Simulation summary

## hydroxylated α-cristobalite SiO$_2$(101) (single silanols, 4.9 OH/nm²), band of the antisymmetric N-C stretch of CH3 bonded to N (2 modes per cell) at the reacting site after the step Hf-O-H* + Hf(NMe2)4 → Hf-O-Hf(NMe2)3* + HNMe2 (earlier: HfCl4 binds at O-H and loses Cl as HCl, then H2O replaces the grafted group's Cl with OH, releasing HCl (three times)), 1.6 nm² cell
rev-vdW-DF2 results
remark: such values missed their lab check in r2SCAN+rVV10; the product may have lower forms
intensity-weighted mean harmonic frequency: 1148 cm-1